- interstitial H in amorphous In-Ga-Zn oxide (In:Ga:Zn = 2:1:1), 171-atom sample no. 5: HISS + transition-state theory with r2SCAN prefactors (remark: a learned potential made the glass; the activation energy is too high, to judge by measurements) log10 D_0 (cm²/s), q = +1, 100–400 °C -1.3
- hydrogen interstitial (H_i) in amorphous Ga-Zn oxide with Ga:Zn = 1:2, sample #6, 156 atoms: HISS + transition-state theory with r2SCAN prefactors (remark: a learned potential made the glass; the activation energy is too high, to judge by measurements) log10 D_0 (cm²/s), q = +1, 100–400 °C -0.7
- an O vacancy in amorphous In-Ga-Zn oxide (In:Ga:Zn = 10:1:1), 177-atom sample no. 2: HISS + transition-state theory with r2SCAN prefactors (remark: a learned potential made the glass; not checked against measurements) log10 D_0 (cm²/s), q = +2, 100–400 °C -2.6
- H interstitial in amorphous InGaZnO4 (cooling rate 3 K/ps), sample #2, 168 atoms: DD-PBE0 + transition-state theory with r2SCAN prefactors (remark: a learned potential made the glass; the activation energy is too high, to judge by measurements) log10 D_0 (cm²/s), q = +1, 100–400 °C -1.2
- hydrogen interstitial (H_i) in amorphous Ga-Zn oxide with Ga:Zn = 2:1, sample #1, 168 atoms: HISS + transition-state theory with r2SCAN prefactors (remark: a learned potential made the glass; the activation energy is too high, to judge by measurements) log10 D_0 (cm²/s), q = +1, 100–400 °C 0.1
- hydrogen interstitial (H_i) in amorphous In-Ga oxide with In:Ga = 2:1, sample #6, 180 atoms: HSE06 (relaxed in HSE06) + transition-state theory with r2SCAN prefactors (remark: a learned potential made the glass; the activation energy is too high, to judge by measurements) log10 D_0 (cm²/s), q = +1, 100–400 °C -0.7